Compound & Functional & Remark & Hole barrier [eV] \\
\hline
Al$_{0.5}$Ba$_{0.5}$O$_{0.76}$N$_{0.33}$ deposited on GaN & r2SCAN with hybrid band edges & a learned potential made the glass & -0.790 \\